* Mg$_5$MnAg$_6$ [Immm]: DFT-r2SCAN average Bader volume per Mg atom 6.2 Å³, average Bader volume per Mn atom 14.5 Å³, average Bader volume per Ag atom 28.0 Å³
* BaYAu2Ge2 [P-3m1]: DFT-r2SCAN barium 5d density of states at the Fermi energy per eV per barium atom 0.56, yttrium 4d density of states at the Fermi energy per eV per yttrium atom 0.47, gold 5d density of states at the Fermi energy per eV per gold atom 0.18, germanium 4s density of states at the Fermi energy per eV per germanium atom 0.016, germanium 4p density of states at the Fermi energy per eV per germanium atom 1.00
* YPt$_2$In [P2$_1$/m]: DFT-r2SCAN yttrium 4d density of states at the Fermi energy per eV per yttrium atom 0.44, platinum 5d density of states at the Fermi energy per eV per platinum atom 0.20, indium 5s density of states at the Fermi energy per eV per indium atom 0.13, indium 5p density of states at the Fermi energy per eV per indium atom 0.42
* Ag6ClF7 [R3]: DFT-r2SCAN average Bader volume per Ag atom 17.5 Å³, average Bader volume per Cl atom 18.7 Å³, average Bader volume per F atom 13.2 Å³
* CaMg$_5$Ni$_2$ [Immm]: DFT-r2SCAN mean atoms-in-molecules (AIM) charge on Ca 1.37 e, mean atoms-in-molecules (AIM) charge on Mg 1.17 e, mean atoms-in-molecules (AIM) charge on Ni -3.62 e
* UO$_2$(H$_3$PO$_2$)(H$_2$PO$_2$)$_2$ [P2$_1$2$_1$2$_1$]: DFT-HSE06 computed direct band gap 4.48 eV, computed band-gap energy (incl. SOC) 4.21 eV, computed E$_g$^dir (with SOC) 4.21 eV
* Ca$_2$InMoO$_6$ [P2$_1$/c]: r2SCAN+U shifted to the HSE06 gap computed blueshift of the absorption onset from the bandgap 0.10 eV, threshold energy for direct absorption of 10 per micrometer 3.97 eV, α$_{direct}$ at λ = 589 nm 2.2 per μm, photovoltaic efficiency limit of a 0.5 μm film from direct optical transitions 13.1 %
* Na2LiBe2H7 [P-421m]: r2SCAN shifted to the HSE06 gap refractive index extrapolated to infinite wavelength 1.64, electronic contribution to the dielectric constant 2.69, n(589 nm) 1.67, optical birefringence (λ → ∞) 0.020, birefringence at 589 nm 0.022, V-number 30